Simulation summary

[hybrid DFT (HSE06)] Gd₂Te₄O₁₁ (C2/c, #15): electronic permittivity = 4.19, refractive index = 2.05, birefringence = 0.266, reflectance below the gap = 0.118, electronic polarisability = 31.1 Å³ per formula unit
[r²SCAN+rVV10] MgSe (P63/m): rms displacement along one axis at 0 K (Mg) = 0.062 Å, rms displacement along one axis at 0 K (Se) = 0.050 Å
[r²SCAN+rVV10 and r²SCAN] SnK₂As₂S₆ (P-3, #147): strongest infrared line = 337 cm-1, strongest infrared line's intensity = 1016 km/mol, total infrared intensity = 3126 km/mol, highest polar longitudinal frequency = 405 cm-1
[r²SCAN+U+rVV10] Ni(OH)₂ (nickel(II) hydroxide) (P-3m1, #164): calculated least direct gap = 3.66 eV; vs measured: optical gap 3.7 eV (approximate, p-type, discharged electrode material, optical absorption)
[DFT (r2SCAN)] Ga₅Pd (I4/mcm, #140): highest mode slope = 4.4 cm-1/GPa, highest mode Gruneisen parameter = 1.39, least Gruneisen parameter of modes from 50 cm-1 = -0.1, bulk modulus = 83 GPa
[DFT (r2SCAN)] CaB₆O₁₀ (calcium hexaborate) (P2₁/c, #14): rms displacement at 298 K (Ca, a) = 0.101 Å, rms displacement at 298 K (Ca, b) = 0.109 Å, rms displacement at 298 K (Ca, c) = 0.107 Å, rms displacement at 298 K (B, a) = 0.088 Å, rms displacement at 298 K (B, b) = 0.085 Å, rms displacement at 298 K (B, c) = 0.082 Å
[DFT (r2SCAN)] BiAgOSe (P4/nmm, #129): strongest infrared line = 234 cm-1, strongest infrared line's intensity = 1812 km/mol, total infrared intensity = 4142 km/mol, highest polar longitudinal frequency = 484 cm-1
[HSE06 + spin-orbit coupling] InSb₂Se (C2/m, #12), p-type transport: highest power factor over relaxation time (300 K) = 6.5 ×10¹⁰ W/(m K² s), highest power factor over relaxation time (600 K) = 16 ×10¹⁰ W/(m K² s), highest power factor over relaxation time (900 K) = 26 ×10¹⁰ W/(m K² s)